DFT results

## amorphous InGaZnO4 of low density (5.24 g/cm³), O atom (bonded to 1 In and 3 Zn; 2.67 Å from the defect) at an O vacancy (charge +2; the missing O was bonded to 3 In and 1 Zn; nearest metals In at 2.4 Å, In at 2.6 Å, Zn at 2.8 Å, In at 3.2 Å and Zn at 3.3 Å)
DFT-r2SCAN results
remark: not checked against measurements; a learned potential made the glass; includes a lasting rearrangement of the glass; without the cell's charged background, about 0.2 eV higher per unit of positive charge; with the core hole its sign may differ
initial-state O 1s binding-energy shift (relative to its element's mean in the defect-free film): 0.35 eV
initial-state O 1s binding-energy shift (relative to the same atom without the defect): 0.36 eV

## a-In–Ga–Zn–O with cation ratio In:Ga:Zn = 3:1:2, O atom (bonded to 4 In; 3.14 Å from the defect) at an O vacancy (charge 0; the missing O was bonded to 2 In, 1 Ga and 1 Zn; nearest metals In at 1.5 Å, In at 1.7 Å, Ga at 2.3 Å, Zn at 2.9 Å and Ga at 3.4 Å)
DFT-r2SCAN results
remark: not checked against measurements; a learned potential made the glass; includes a lasting rearrangement of the glass; with the core hole its sign may differ
initial-state O 1s binding-energy shift (relative to its element's mean in the defect-free film): -0.01 eV
initial-state O 1s binding-energy shift (relative to the same atom without the defect): -0.11 eV

## amorphous Ga2O3, O atom (bonded to 4 Ga; 2.70 Å from the defect) at interstitial H (charge -1; as a hydroxyl; nearest metals Ga at 2.3 Å, Ga at 2.5 Å, Ga at 2.6 Å, Ga at 2.9 Å and Ga at 3.2 Å)
DFT-r2SCAN results
remark: not checked against measurements; a learned potential made the glass; metals trap two of the electrons, and in HSE06 such forms are almost never as stable as charge +1; includes a lasting rearrangement of the glass; without the cell's charged background, about 0.2 eV higher per unit of positive charge; with the core hole its sign may differ
initial-state O 1s binding-energy shift (relative to its element's mean in the defect-free film): -0.65 eV
initial-state O 1s binding-energy shift (relative to the same atom without the defect): -0.68 eV